Simulation summary

Within PBEsol, GaTi₂N (R3̄m) (at 5 GPa) is found to have an electronic density of states near the Fermi level (within about 0.2 eV) of 0.391 states/eV per atom and an average band velocity magnitude at E_F of 3.529 10⁵ m/s.
Within r2SCAN+D3(BJ), NbTa₂AsN₂ (Amm2) is found to have an electronic density of states near the Fermi level (within about 0.2 eV) of 0.066 states/eV per atom.
CuAu₅ (P6̄2m) (on the lattice of Au5Ag) was studied in TM, where its electronic density of states near the Fermi level (within about 0.2 eV) equals 0.310 states/eV per atom.
NiAg₂W (Pmmm) was studied in r2SCAN, where its electronic density of states near the Fermi level (within about 0.2 eV) equals 0.777 states/eV per atom, its average band velocity magnitude at E_F equals 3.310 10⁵ m/s, its Drude ħω_p (rms average over x, y and z) equals 4.681 eV and its ⟨ρλ⟩ (orientational average) equals 9.826 10⁻¹⁶ Ω m².
ZrMoS4 (Pm) (+3% biaxial strain in the (001) plane, other dimensions held) was studied in LDA, where its electronic density of states near the Fermi level (within about 0.2 eV) equals 0.720 states/eV per atom, its energy difference ΔE with respect to the unstrained lattice equals 23.48 meV/atom and its average in-plane normal stress (+ tensile, − compressive) equals 6.394 GPa.
TiSn2Se6 (C2/m) (-2% biaxial strain in the (001) plane) was studied in SCAN, where its electronic density of states near the Fermi level (within about 0.2 eV) equals 0.168 states/eV per atom.
Within OFR2, Au₃PdTi₂ (P4mm) is found to have an electronic density of states near the Fermi level (within about 0.2 eV) of 0.534 states/eV per atom.
Within SCAN, BaCuInSn (R3m) is found to have an electronic density of states near the Fermi level (within about 0.2 eV) of 0.426 states/eV per atom and an average band velocity magnitude at E_F of 4.372 10⁵ m/s.
Within LDA, vanadium dioxide (P6₃mc) is found to have an electronic density of states near the Fermi level (within about 0.2 eV) of 0.693 states/eV per atom, a near-E_F spin polarization of 96.72 % and a largest atomic spin magnetic moment of 0.945 μB.
Within HSE06, InHf₂O (R3m) is found to have an electronic density of states near the Fermi level (within about 0.2 eV) of 0.489 states/eV per atom and an average band velocity magnitude at E_F of 3.667 10⁵ m/s.
Within r2SCAN+SOC, PbGeTe₄ (I422) is found to have an electronic density of states near the Fermi level (within about 0.2 eV) of 0.141 states/eV per atom.
Within mTASK, cadmium telluride (P6₃/mmc) is found to have an electronic density of states near the Fermi level (within about 0.2 eV) of 0.153 states/eV per atom and an average band velocity magnitude at E_F of 3.531 10⁵ m/s.
W₄TaMo (Cmmm) was studied in r2SCAN, where its electronic density of states near the Fermi level (within about 0.2 eV) equals 0.364 states/eV per atom.
Cu₃Rh (I4/mmm) was studied in LDA+SOC, where its electronic density of states near the Fermi level (within about 0.2 eV) equals 0.649 states/eV per atom.
Within HSE12s, TiTaGe (I4/mmm) is found to have an electronic density of states near the Fermi level (within about 0.2 eV) of 0.396 states/eV per atom.
Within r2SCAN, GaTaP (P4/nmm) is found to have an electronic density of states near the Fermi level (within about 0.2 eV) of 0.346 states/eV per atom.
FeB-type TiSi (Pnma) (+1.6% biaxial strain in the (100) plane, other dimensions held) was studied in v2-sregTM, where its electronic density of states near the Fermi level (within about 0.2 eV) equals 0.308 states/eV per atom.
IST (I4/mmm) was studied in LDA, where its electronic density of states near the Fermi level (within about 0.2 eV) equals 0.356 states/eV per atom.
Sc₃GeSe₂ (Immm) (+3% uniaxial strain along [100], other dimensions held) was studied in TM, where its electronic density of states near the Fermi level (within about 0.2 eV) equals 0.342 states/eV per atom, its energy difference ΔE with respect to the unstrained lattice equals 7.590 meV/atom and its σ_uniaxial (tensile > 0) equals 4.214 GPa.
MnCr₂Ta (F4̄3m) (-1.2% biaxial strain in the (111) plane) was studied in PBEsol, where its electronic density of states near the Fermi level (within about 0.2 eV) equals 0.664 states/eV per atom, its average band velocity magnitude at E_F equals 2.387 10⁵ m/s, its energy difference ΔE with respect to the unstrained lattice equals 4.015 meV/atom and its average in-plane normal stress (+ tensile, − compressive) equals -4.346 GPa.
Within WC, NaSe₂F₂ (C2/m) is found to have an electronic density of states near the Fermi level (within about 0.2 eV) of 0.090 states/eV per atom.
NiPtSi (P3m1) (+3.6% uniaxial strain along [1-100]) was studied in HSE06, where its electronic density of states near the Fermi level (within about 0.2 eV) equals 0.307 states/eV per atom, its energy difference ΔE with respect to the unstrained lattice equals 7.536 meV/atom and its σ_uniaxial (tensile > 0) equals 4.481 GPa.
Au₄Pd₂La (I4/mmm) was studied in HSE06, where its electronic density of states near the Fermi level (within about 0.2 eV) equals 0.345 states/eV per atom.
Ag₂Ni₃Ba (P6/mmm) (on the lattice of BaPt3Ag2) was studied in HSE06, where its electronic density of states near the Fermi level (within about 0.2 eV) equals 0.295 states/eV per atom, its near-E_F spin polarization equals -30.82 % and its largest atomic spin magnetic moment equals 0.806 μB.